cubic Pt$_{2}$Sc$_{2}$O$_{7}$ [Fd$\bar{3}$m]; r²SCAN; magnetic moment 0.0 μB per atom
AgBi3Ta12O36 [P1]; r²SCAN; largest atomic moment 0.61 μB; magnetisation 0.00 T
Li3Ca2SbO6 [C2/m]; r²SCAN+U, scaled to measurement; energy of Mn²⁺'s emission from r2SCAN+U 1.67 eV
rhombohedral SiTe [R3m]; r²SCAN; magnetic moment 0.0 μB per atom
Heusler Ni$_{2}$NbGa (311) [Fm$\bar{3}$m], no spin; PBEsol; surface energy 2.3 J/m²
monoclinic Rb$_{2}$HfSe$_{3}$ [C2/c]; r²SCAN+rVV10; density 4.84 g/cm³; energy above competing phases -56 meV/atom; cohesive energy 4.31 eV/atom
orthorhombic MgCoNi [Amm2]; r²SCAN; shear modulus 57 GPa; Young's modulus 149 GPa
monoclinic Ca$_{7}$V$_{3}$N$_{9}$ [P2$_{1}$/m], tin substituting for vanadium ($\mathrm{Sn_{V}}$); the study of a defect (r²SCAN, along one configuration coordinate); width of the defect's emission band at half its height, at 300 K 0.40 eV; defect's Huang-Rhys factor 5.3